- Al2SbBi [No. 6], neutral Sb vacancy (site 1 of 3), 24-atom cell, chemical potentials of the pure elements: r²SCAN (remark: doubtful: it includes the strain energy of another functional's geometry) formation energy 3.8 eV
- SnBiSbTe4 [No. 160], neutral Bi on the Sb site, 28-atom cell, chemical potentials of the pure elements: DFT-LDA (remark: doubtful: it includes the strain energy of another functional's geometry) formation energy -0.3 eV